Simulation summary

When the band of the bend of CH bonded to two C and Ru (mixed with the C-C stretch of CH bonded to two C and Ru; the 3rd highest in wavenumber of 5 such; 3 modes per cell) at the reacting site after the step Si-H* + Ru(EtCp)(dmpd) → Si-Ru(EtCp)* + Hdmpd (dmpd = 2,4-dimethylpentadienyl) on (2×1)-reconstructed Si(100) surface with each dimer atom capped by a single H (A_cell = 1.2 nm²) is calculated with r2SCAN+rVV10 (remark: not checked against measurements; the product may have lower forms), the IR intensity per cell with the field normal to the surface is 10 km/mol.

When the band of the wag of NH2 bonded to Hf and Si (the higher in wavenumber of 2 such; one mode per cell) at the reacting site after the step N-H* + HfCl4 → N-HfCl3* + HCl on α-cristobalite SiO2(101) at a coverage of 4.9 NH2 nm⁻² (A_cell = 1.6 nm²) is calculated with DFT (PBEsol) (remark: not checked against measurements; one of several forms of this termination; the product may have lower forms), the IR intensity per cell with the field normal to the surface is 69 km/mol.

We ran DFT (PBEsol) on the band of the N-H stretch of weakly hydrogen-bonded NH2 bonded to Hf and Si (the higher in wavenumber of 2 such; one mode per cell) at the reacting site after the step N-H* + HfBr4 → N-HfBr3* + HBr on β-Si3N4(0001) with 6.0 NH2 and 6.0 NH per nm² (1.5 nm² cell) (remark: not checked against measurements; the product may have lower forms) and found that its IR intensity per cell with the field normal to the surface is 4.2 km/mol.